Compound & Case & Functional & Remark & Result \\
\hline
the reaction SiCl* + H* → HCl* + Si* on Rh(100) & - & rev-vdW-DF2 & this method missed its lab check; the path's real top is probably higher; probably too high; only an estimate, as no saddle converged; a reactant or product has no intact minimum & activation barrier from the separately adsorbed reactants 1.80 eV \\
reaction of adsorbed HCOOH with adsorbed Cl to give adsorbed HCOO and adsorbed HCl on Ir(111) pre-covered with 7.8 Cl atoms per nm² & 1.03 nm² cell & RPBE//rev-vdW-DF2 & the search may have missed a lower arrangement of the layer & activation barrier from the separately adsorbed reactants 1.77 eV; reverse activation barrier from the separately adsorbed products 1.26 eV \\